{"compound": "GaN", "system": "Mg_Ga–Mg_Ga, charge -1, spin 1/2, about Cs symmetry, nucleus: N with 2 Ga at 1.93 Å and 2 Mg at 2.10 to 2.14 Å, with the most spin", "method": "DD-PBE0 on HSE06 geometries", "¹⁴N isotropic hyperfine coupling constant [MHz]": 16.7, "nitrogen-14 anisotropic hyperfine parameter (A∥ − a)/2 [MHz]": 30.9, "¹⁴N nuclear quadrupole coupling constant [MHz]": 4.23, "Voronoi atomic spin population ρ [electrons]": 0.659}